r²SCAN predicts that Hf diffusion along the Σ7 (21-30)[0001] symmetric tilt grain boundary in hcp Ru (remark: this method missed its lab check) has a migration barrier of the pair of substitutional Hf and a vacancy on Ru sites (along [4-510]) of 3.77 eV and a migration barrier of the Hf interstitial or interstitialcy (along [4-510]) of 4.63 eV.